Computed values

At the DFT (PBEsol) level, orthorhombic LiAgSe (lithium silver selenide) in Cmme, orthorhombic (remark: without LO-TO splitting) shows a highest Γ-point phonon frequency of 364 cm-1.